Al2InGa4N7 (R3m) was studied in PBEsol, where its shear modulus (Hill average) equals 149.1 GPa, its Young's modulus (Hill average) equals 368.0 GPa, its elastic constant C11 equals 468.3 GPa, its elastic constant C12 equals 132.9 GPa and its elastic constant C13 equals 87.59 GPa. CoPS (Pmn21) was studied in PBEsol+DMFT, where its largest lasting moment of a d shell in the paramagnet equals 0.000 μB and its largest instantaneous moment of a d shell equals 1.306 μB.